{"compound": "amorphous SiO2", "system": "one Kr atom, at one cell's bottleneck, in a ring of 9 Si and 9 O atoms, centred 2.58 Å from the nearest atom of the undisturbed glass, closest contact Kr to O 2.84 Å", "method": "transition-state theory on r²SCAN+rVV10", "remark": "not checked against measurements; a learned potential made the glass; uncertain by an order of magnitude or more", "log10 of the permeability in mol/(m s Pa) (that cell's, dilute gas, 200 °C)": -17.7, "log10 of the permeability in mol/(m s Pa) (that cell's, dilute gas, 400 °C)": -16.6, "log10 of the permeability in mol/(m s Pa) (that cell's, dilute gas, 900 °C)": -15.4}